Calculated properties

Q: What does GGA-PBEsol give for disorder due to antisite defects in trichromium silicide (No. 223) (long-range order parameter 0.75, where 1 is ordered and 0 random, begun with parallel moments)?
A: The shortest distance from Si to the nearest Si is 2.44 Å, the shortest distance from Si to the nearest Cr is 2.24 Å and the shortest distance from Cr to the nearest Cr is 2.17 Å.